PBEsol predicts that a substitutional gold impurity at the magnesium site (Au_Mg) in double perovskite MgLa2GeO6 (substituted fraction x = 1/7) has a calculated width of the largest electronic gap close to E_F of 2.491 eV and a calculated E_LUMO − E_HOMO of 0.000 eV.
PBEsol predicts that a substitutional vanadium impurity at the iridium site in Sr4IrO6 in #167 (substituted fraction x = 1/4) has a calculated width of the largest electronic gap close to E_F of 1.737 eV and a calculated E_LUMO − E_HOMO of 0.000 eV.
r²SCAN gives the neutral fluorine self-interstitial (F_i) in SrGeF6 in #148 (32-atom host supercell) a calculated width of the largest electronic gap close to E_F of 5.087 eV and a calculated E_LUMO − E_HOMO of 2.161 eV.
When SnO2 (P42/mnm) is measured, the band gap is 3.7 eV (n-type). DD-r2SCANH gives a substitutional platinum impurity at the tin site (Pt_Sn) in cubic SnO2 in #205 (substituted fraction x = 1/16) a calculated width of the largest electronic gap close to E_F of 3.192 eV and a calculated E_LUMO − E_HOMO of 3.192 eV.
HSE06 gives a neutral interstitial copper atom (Cu_i) in Li4Sr3Si2N6 in #12 (45-atom host supercell) a calculated width of the largest electronic gap close to E_F of 3.048 eV and a calculated E_LUMO − E_HOMO of 0.000 eV.
r²SCAN predicts that a substitutional indium impurity at the germanium site (In_Ge) (site 1 of 2) in BeZnGe2As4 in #82 (25% In doping) has a calculated width of the largest electronic gap close to E_F of 0.661 eV and a calculated E_LUMO − E_HOMO of 0.000 eV.
HSE06+D3(BJ) predicts that Mg substituting for Al in AlSBr in C2/m (1 in 12) has a calculated width of the largest electronic gap close to E_F of 3.205 eV, a calculated E_LUMO − E_HOMO of 1.110 eV, a total spin moment m_s of the cell of 1 μ_B and a maximum local spin moment of 0.466 μ_B.
PBEsol predicts that a substitutional aluminum impurity at the silicon site (Al_Si) in langasite-type Sr3Fe3Si2NbO14 (substituted fraction x = 1/6) (remark: not the ground state) has a calculated width of the largest electronic gap close to E_F of 0.602 eV and a calculated E_LUMO − E_HOMO of 0.000 eV.
Experiment gives Si0.8Ge0.2 (alloy, amorphous) an optical gap of 1.62 eV (film, hydrogenated (a-Si1-xGex:H), glow discharge). optB88-vdW gives a substitutional phosphorus impurity at the germanium site (P_Ge) in GeSi4 in #88 (substituted fraction x = 1/8) a calculated width of the largest electronic gap close to E_F of 0.640 eV and a calculated E_LUMO − E_HOMO of 0.000 eV.
MVS gives a substitutional iodine impurity at the selenium site (I_Se) in Hg4SeTe3 in #115 (substituted fraction x = 1/4) a calculated width of the largest electronic gap close to E_F of 0.801 eV and a calculated E_LUMO − E_HOMO of 0.000 eV.
HSE12 gives a substitutional germanium impurity at the arsenic site (Ge_As) in BaZrAs2O8 in #147 (substituted fraction x = 1/6) a calculated width of the largest electronic gap close to E_F of 4.482 eV, a calculated E_LUMO − E_HOMO of 2.082 eV, a total spin moment m_s of the cell of 1 μ_B and a maximum local spin moment of 0.718 μ_B.
PBEsol gives a substitutional lutetium impurity at the scandium site (Lu_Sc) in ScAlO3 perovskite (substituted fraction x = 1/8) a calculated width of the largest electronic gap close to E_F of 4.630 eV and a calculated E_LUMO − E_HOMO of 4.630 eV.
LDA predicts that Mg3BN3 in P63/mmc has a calculated width of the largest electronic gap close to E_F of 1.385 eV and a calculated E_LUMO − E_HOMO of 1.385 eV.
Experiment gives AlSb (F-43m) a band gap of 1.6 eV (sphalerite, 298 K). HSE06 gives AlSb in F-43m a calculated width of the largest electronic gap close to E_F of 1.770 eV and a calculated E_LUMO − E_HOMO of 1.770 eV.
HISS gives Ca2ZrSnN4 in P2/m a calculated width of the largest electronic gap close to E_F of 2.762 eV and a calculated E_LUMO − E_HOMO of 2.762 eV.
r2SCAN+D3(BJ)-ATM predicts that beta-SeO2 has a calculated width of the largest electronic gap close to E_F of 4.157 eV and a calculated E_LUMO − E_HOMO of 4.157 eV.